## InYAl2N4 (P-42m)
rev-vdW-DF2 results
volume: 13.6 Å³ per atom

## HfGe3O8 (I4/mmm)
MACE-MPA-0 (machine-learned potential) results
volume: 9.8 Å³ per atom